Computed values

With harmonic transition-state theory on RPBE//rev-vdW-DF2, we obtain for the reaction Mo(CH3NCH2)(N(CH3)2)* → Mo(N(CH3)2)* + CH3NCH2* on Si-terminated Mo3Si(110) precovered with 14.8 Si per nm² (slab cell with a surface area of 1.35 nm²) (remark: the surface itself rearranges; the layer has a lower arrangement that the search missed; the saddle has no imaginary mode on a rigid slab) a log10 of the forward rate constant in s⁻¹ (200 °C) of 9.0, a log10 of the forward rate constant in s⁻¹ (300 °C) of 9.7, a log10 of the forward rate constant in s⁻¹ (400 °C) of 10.2 and a log10 of the backward rate constant in s⁻¹ (300 °C, per site at unit coverages) of 0.8.
With harmonic transition-state theory on rev-vdW-DF2, we obtain for loss of one I atom from adsorbed SiClI3 to the surface, forming SiClI2* and I*, on Si-terminated Mo5Si3(110) (remark: this method missed its lab check on barriers) a log10 of the forward rate constant in s⁻¹ (200 °C) of -0.3, a log10 of the forward rate constant in s⁻¹ (300 °C) of 2.0, a log10 of the forward rate constant in s⁻¹ (400 °C) of 3.6, a log10 of the backward rate constant in s⁻¹ (300 °C, per site at unit coverages) of -3.0 and a log10 of the reaction probability per collision from the gas (300 °C) of 0.0.
With harmonic transition-state theory on r2SCAN+rVV10//rev-vdW-DF2, we obtain for the reaction Hf(CH3O)(MeCp)2(CH2)* → Hf(CH3O)(MeCp)2* + CH2* on Si-terminated HfSi(210) (axes b < c < a) (remark: the same calculation in rev-vdW-DF2 missed its lab check on barriers) a log10 of the forward rate constant in s⁻¹ (200 °C) of 0.5, a log10 of the forward rate constant in s⁻¹ (300 °C) of 2.7, a log10 of the forward rate constant in s⁻¹ (400 °C) of 4.3 and a log10 of the backward rate constant in s⁻¹ (300 °C, per site at unit coverages) of 1.4.
Calculations on the elementary step Me-amd_ads + HCOOH_ads → HMe-amd_ads + HCOO_ads on the (0001) facet of Co (HMe-amd: N,N'-dimethylacetamidine, Me-amd: N,N'-dimethylacetamidinate) with harmonic transition-state theory on optB88-vdW//rev-vdW-DF2 (remark: the same calculation in rev-vdW-DF2 missed its lab check on barriers) yield a log10 of the forward rate constant in s⁻¹ (200 °C, per site at unit coverages) of 10.8, a log10 of the forward rate constant in s⁻¹ (300 °C, per site at unit coverages) of 11.1, a log10 of the forward rate constant in s⁻¹ (400 °C, per site at unit coverages) of 11.3 and a log10 of the backward rate constant in s⁻¹ (300 °C, per site at unit coverages) of 9.1.